Simulation summary

crystal, space group, theory, Bader partial charge averaged over Dy sites [e], Bader partial charge averaged over Fe sites [e], Bader partial charge averaged over Ge sites [e]
tetragonal DyFe2Ge2, #139, DFT-r2SCAN, 1.58, 0.17, -0.96